Simulation summary

When tetragonal ordered CdSe0.25S0.75 (#121) is calculated with r²SCAN, averaged at 300 K, over all directions, the avg. mh* is 0.87 m₀.

When cubic AlBe4Co (#216) is calculated with r2SCAN, the volume per atom is 9 Å³/atom.

When triclinic Be2Si6H11 (#2) is calculated with r2SCAN, the E_f is 0.0 eV atom⁻¹.

We ran PBEsol on PdBe2 (Fd-3m) and found that its volume per atom is 10 Å³/atom.

When MgAl2SiAs4 (I-4) is calculated with HSE06, the calculated minimum direct band gap is 1.85 eV, the calculated electronic band gap Eg with SOC included is 1.71 eV, the D_calc is 3.64 g/cm3 and the E_compound − E_competing phases is 35 meV/atom.

We ran r²SCAN+rVV10 on hexagonal Bi2Rh3Y(10-11) (#191) and found that its vacuum work function is 3.8 eV.

When monoclinic La2O4 (#12) is calculated with DD-r²SCANH with spin-orbit coupling, the calculated bandgap is 6.2 eV.

We ran Boltzmann equation in r²SCAN on half-Heusler YNiBi (F-43m) (temperature: 300) and found that its mean phonon thermal conductivity at room temperature calculated with the r2SCAN functional is 7.39 W m-1 K-1, its lattice thermal conductivity along the least conductive direction at room temperature (BTE, r2SCAN) is 7.39 W m-1 K-1, its ratio of largest to smallest principal lattice thermal conductivity at room temperature from the phonon Boltzmann equation at the r²SCAN level is 1.00, its ⟨Γ/ω⟩ (phonon BTE, r2SCAN, 300 K) is 0.77 % and its Wigner coherence term as a fraction of the total lattice thermal conductivity at room temperature (r2SCAN, Boltzmann transport) is 0.91 %.

When cubic Ga4ON3 (#215) is calculated with r2SCAN, the E_f is -0.7 eV atom⁻¹.

We ran r²SCAN+rVV10 on orthorhombic Ir3W2B5 (#38) and found that its K0 is 329 GPa.

We ran r2SCAN on trigonal Ga2Ru2FeMn (#164) and found that its volume per atom is 13 Å³/atom.

When cubic Ni2TaZr3 (#227) is calculated with r2SCAN, the shear elastic modulus is 44 GPa and the E is 120 GPa.

When Cd2ZnBe7Te10 (P-4m2) is calculated with r²SCAN+rVV10, the volume per atom is 25 Å³/atom.

We ran HSE06 with spin-orbit coupling on rhombohedral PbPoO3 (#161) and found that its HSE06 spin-splitting energy ΔE at the CBM is 783 meV, its HSE06+SOC band gap is 2.69 eV, its HSE06 spin splitting at the valence band maximum is 0.000 meV, its HSE06 k-linear spin-splitting coefficient at the VBM is 0.05 eV Å, its HSE06 k-linear spin-splitting coefficient at the CBM is 2.22 eV Å and its HSE06 lowest direct band gap minus fundamental band gap, both including spin–orbit coupling is 0.08 eV.

In the lab, WS2 (3R, R3m) shows an electronic permittivity of 6.8 (along c, 77 K, derived from reflectance at 0.83 um, liquid-nitrogen temperature). We ran r²SCAN+rVV10 with independent particles and HSE06's gap on hexagonal WS2 (tungsten disulfide) (#190) (gap: HSE06, wavelength: 589, thickness: 500) and found that its spread of the absorption onset energy E_onset between polarisations is 0.78 eV, its α(589 nm) is 0.00 per μm, its theoretical maximum solar cell efficiency for a film 500 nm thick is 9.9 % and its independent-particle electronic dielectric constant is 10.13.

When tetragonal Si2OS3 (#118) is calculated with r²SCAN+rVV10, the E_f is -1.3 eV atom⁻¹.

When trigonal HfPr3As2F7 (#147) is calculated with HSE06 (remark: 4f levels left out), the calculated bandgap is 0.6 eV.

We ran r²SCAN's bands fitted to HSE06's (with spin-orbit coupling) on trigonal ordered HfTe0.75Se1.25 (#156) (temperature: 300, bands: hse06, doping: 20) and found that its bandgap of the input band structure (HSE06 with spin-orbit coupling, negative if the bands overlap) is 0.26 eV.

When perovskite NiCaH3 (spin-orbit: if heavy) is calculated with r2SCAN, the electrical resistivity due to phonon scattering at room temperature in the direction of highest conductivity (r²SCAN plus any spin-orbit coupling correction) is 2.56 μΩ cm, the resistivity along the most resistive direction divided by that along the least resistive (r²SCAN, any spin-orbit correction included) is 1.00, the phonon-limited resistivity at 77 K from the Ziman formula (r2SCAN, including any spin-orbit correction) is 0.12 μΩ cm, the temperature coefficient of the phonon-limited resistivity at room temperature is 0.806 % per K, the r2SCAN Drude scattering time τ of electrons at room temperature, including any SOC correction is 69.8 fs and the Drude plasma frequency from r2SCAN, SOC-corrected where applicable is 5.23 eV.

We ran r2SCAN on Ge2As2S7 (Pc) and found that its E_f is -0.3 eV atom⁻¹.

When triclinic Ta13RhO34 (#2) is calculated with HSE06, the calculated bandgap is 3.4 eV.

When orthorhombic ThLiSb2 (#57) is calculated with r2SCAN, the √⟨v_F²⟩ is 5.66 10⁵ m/s, the a-axis plasma energy ħω_p is 0.94 eV, the intraband plasma frequency for b-axis polarisation is 1.11 eV, the unscreened plasma frequency along c is 5.20 eV and the plasma energy ratio ħω_p(highest)/ħω_p(middle) from the r2SCAN meta-GGA is 4.7.

We ran r2SCAN on orthorhombic Mo2VTa3Si12 (#21) and found that its D_calc is 7.54 g/cm3, its E_compound − E_competing phases is 28 meV/atom, its atomisation energy per atom is 5.74 eV atom⁻¹ and its DOS at EF is 0.37 per eV per atom.

When orthorhombic In18O19 (#44) is calculated with r²SCANh, the calculated bandgap is 1.9 eV.

We ran PBEsol on tetragonal Y2LaCaTe4 (#123) and found that its net spin moment is 0.0 μB per atom.

When hexagonal V6KS8 (#174) is calculated with r2SCAN, the E_f is -1.3 eV atom⁻¹.

We ran r2SCAN on tetragonal Ti5CN4 (#87) and found that its D_calc is 5.32 g/cm3, its E_compound − E_competing phases is 1 meV/atom, its atomisation energy per atom is 6.79 eV atom⁻¹ and its DOS at EF is 0.38 per eV per atom.

When rhombohedral Y3CaO2N2 (#166) is calculated with r²SCAN, for the best-conducting or the mean polarisation, the photon energy at which the imaginary part of the interband dielectric function reaches 1 (highest-conductivity polarization or polarization average) is 0.69 eV and the Epl of the lowest plasmon mode (best-conducting or average polarization) is 2.09 eV.

We ran PET-OMAD, anharmonic (SCPH), static frequency at 300 K, on a structure that the potential relaxed and DFT didn't on orthorhombic Bi2Sr3As2 (#43) (temperature: 300) and found that its static frequency of the lowest Γ-point optical phonon at room temperature from SCPH with a machine-learned potential is 24 cm⁻¹.

When garnet-type La3Li3Te2O12 is calculated with HSE06, the calculated minimum direct band gap is 5.11 eV, the calculated electronic band gap Eg with SOC included is 5.12 eV, the D_calc is 5.70 g/cm3 and the E_compound − E_competing phases is -32 meV/atom.

We ran HSE06 on orthorhombic RhLiGeO4 (#74) and found that its highest Γ-point phonon frequency without LO–TO splitting (HSE06) is 676 cm⁻¹, its HSE06 IIR of the most intense line is 754 km/mol per formula unit, its ΣI_IR/V (all modes, HSE06) is 55.28 km/mol per Å³, its fraction of the total IR intensity in the strongest line (HSE06) is 19 % and its position of the strongest IR peak (HSE06) is 449 cm⁻¹.

When triclinic ordered CaZr0.25Ti0.75SiO5 (#2) is calculated with PBE0, the calculated electronic band gap Eg with SOC included is 5.68 eV, the D_calc is 3.63 g/cm3 and the E_compound − E_competing phases is 7 meV/atom.